* Mg2Zn3S4Te (R3m, #160), +1.5% biaxial strain in the (0001) plane, other dimensions held: GW (G₀W₀@r2SCAN) theoretical energy band gap 1.7 eV
* Zn2Ge (Fm-3m, #225): WC average volume per atom 18 Å³/atom
* Ni2CuGa (I-4m2, #119): PBEsol Debye temperature from elastic wave velocities 392.7 K
* SrCaZrPbO6 (R3), -1.6% uniaxial strain along [1-100]: LDA theoretical min. direct gap 2.572 eV
* YRhGe3 (I4mm, #107): HSE06 second-order elastic constant C33 181.8 GPa, second-order elastic constant C44 41.09 GPa, Poisson's ratio (Hill) 0.321, v_L (polycrystal) 4.879 km s⁻¹, transverse acoustic velocity v_T in polycrystalline form 2.506 km s⁻¹, Debye temperature from elastic wave velocities 314.6 K
* Ba2CaMgZn2Se6 (C2/m): LDA average volume per atom 25 Å³/atom
* ScSCl (Pmmn, #59): r2SCAN+D3(BJ) average volume per atom 23 Å³/atom
* HfPdAgAl (F-43m, #216), at 5 GPa: PBEsol average volume per atom 16 Å³/atom
* MgCd2ZnS4 (P-42m, #111): LDA average high-frequency dielectric constant 5.746, orientationally averaged refractive index in the long-wavelength limit 2.397, optical birefringence (extraordinary minus ordinary) 0.013
* SrYAl4 (F-43m), -0.5% biaxial strain in the (110) plane: PBEsol density of electronic states g(E) within roughly 0.2 eV on either side of the Fermi level 0.571 states/eV per atom, E_strain 0.465 meV atom⁻¹, mean in-plane stress σ_∥ (positive = tensile) -0.749 GPa
* Mg2Pb3S5 (R-3m, #166): r2SCAN (remark: without LO-TO splitting) highest-frequency Γ mode without LO–TO splitting 324 cm^-1
* ordered Sc0.625In0.375N (Immm, #71): r2SCAN average electron effective mass 0.41 m_0